Compound, Symmetry, Case, Functional, Remark, Result
interstitial F near the a-HfO2/a-InGaZn4O7 interface, -, "6.1 Å into the amorphous InGaZn4O7 from interface 1, bonded to 1 In + 1 Zn at charge -1", HSE, one site in one model; shallow levels aren't counted, only stable charge state within the gap of amorphous InGaZn4O7 -1 e
"hydroxylated rutile SnO2(110), with 4.7 terminal OH and 4.7 bridging OH per nm²", -, "ordered monolayer of the silanetriol C18H40O3Si (O-H* + R-Si(OH)3 → O-Si(OH)2R* + H2O, R = octadecyl), packing density 3.11 molecules/nm², 2 per supercell", BEEF-vdW on rev-vdW-DF2 geometries, this kind of calculation missed its lab check; sensitive to the slab's thickness; such changes were mostly too negative; the silanes aren't cross-linked, "change in work function after coating, taken as the vacuum-level step with band bending neglected 0.33 eV"
4H-SiC, P63mc, "Cd-for-Si substitution, 4H polytype, charge -1, spin 1/2, on the hexagonal site of Si, about C1 symmetry, nucleus: C with 3 Si at 1.81 to 1.84 Å and 1 Cd at 2.15 Å, 3.5 Å from the atom with the most spin", PBEsol on HSE06 geometries, -, ¹³C Fermi contact term a 11.6 MHz; ¹³C anisotropic hyperfine parameter b (A∥ = a + 2b) 16.6 MHz; spin-up minus spin-down electron count in the atom's Voronoi cell 0.169 electrons
monoclinic ZrO2, P21/c, "complex of a C-for-O substitution and a Ca-for-Zr substitution, charge -1, spin 1/2, on the O site with 3 Zr at a mean 2.09 Å, about C1 symmetry, nucleus: O with 4 Zr at 2.12 to 2.27 Å, 2.7 Å from the atom with the most spin", HSE, -, "isotropic hyperfine parameter a for ¹⁷O -6.36 MHz; axial component of the ¹⁷O hyperfine tensor, (A∥ − A_iso)/2 -2.00 MHz; electric quadrupole interaction constant eQV_zz/h of O-17 -0.83 MHz; asymmetry of the EFG tensor 0.35; spin-up minus spin-down electron count in the atom's Voronoi cell 0.014 electrons; local s-channel spin population (PAW-sphere projection) 0.001 electrons"
"Ru(0001), with a quarter layer of O in hcp hollows (2×2)", -, "band of the Ru-O stretch of O bonded to three Ru and Si (one mode per cell) at the reacting site after the step SiMe3(NMe2) → SiMe3* + NMe2*, 1.0 nm² cell", r²SCAN+rVV10, not checked against measurements; the product may have lower forms, IR band intensity per simulation cell (electric field along the surface normal) 0.0 km/mol
"layered hexagonal phase of AlN containing magnesium at 16.7% and zirconium at 16.7% of the cation sites, constrained to stay flat", -, "+3% biaxial strain relative to the wurtzite phase's (0001) plane, one Al32Mg8Zr8N48 SQS cell", HSE06 on r²SCAN+rVV10 geometries, not checked against measurements, energy above the wurtzite film 87.6 meV per formula unit
Ir, Fm-3m, dissolved Be, PBEsol on r²SCAN geometries, the same calculation in r2SCAN missed its lab check on differences between solutes, "activation energy for vacancy-mediated diffusion at equilibrium, referenced to the most stable site 3.86 eV"
RuTi, Pm-3m, F trapped at a vacancy of Ti, r²SCAN, not checked against measurements, log10 of the vacancy concentration per host atom required to trap 50% of the F at 100 °C -31.3; log10 of the vacancy concentration per host atom required to trap 50% of the F at 400 °C -17.7; log10 of the vacancy concentration per host atom required to trap 50% of the F at 800 °C -11.4
m-HfO2, -, "complex of a Nb-for-Hf substitution and a Sc-for-Hf substitution, charge +1, spin 1/2, about C1 symmetry, nucleus: O with 3 Hf at 2.03 to 2.16 Å, 2.83 Å from the atom with the most spin", PBEsol on HSE06 geometries, -, "isotropic hyperfine parameter a for ¹⁷O -3.62 MHz; axial component of the ¹⁷O hyperfine tensor, (A∥ − A_iso)/2 -9.68 MHz; electric quadrupole interaction constant eQV_zz/h of O-17 -1.02 MHz; spin-up minus spin-down electron count in the atom's Voronoi cell 0.061 electrons"
reactant complex of the gas-phase abstraction Al(CH3CH(CH3)O)(CH3)2 + H → Al(CH3CH(CH3)O)(CH2)(CH3) + H2, -, calculated as a doublet, ωB97X-D3(BJ), -, "entropy with respect to the infinitely separated reactants (298 K, 1 bar) -94.2 J/(mol K); internuclear distance R(Al–H) of the additional bond between the two reactant fragments 1.60 Å; Al-H Mayer bond order (extra bond between the reactants) 0.95; Hirshfeld group charge Q of the atoms originating from the first reactant 0.18 e; Nα − Nβ on the first reactant fragment 0.97"
bare Ge(100) p(2×2) surface with tilted dimers, -, "C atom (bonded to 2 O and C, and to Ge of the surface) of intact adsorbed CF3COOH, adsorbed at an areal density of 0.78/nm²", r²SCAN ΔSCF on r²SCAN+rVV10 geometries, -, "C 1s core-level binding energy (CLBE, from the surface's pre-adsorption vacuum level, aligned to one measured peak) 291.55 eV"
amorphous In-Ga-Zn oxide (In:Ga:Zn = 1:4:1), -, "Ga atom (bonded to 4 O at 1.82 to 1.85 Å) (the lower in coupling of 2 such), defect-free, quenched sample 4", r²SCAN with semicore states, such values missed their lab check; a learned potential made the glass, ⁷¹Ga C_Q -13.1 MHz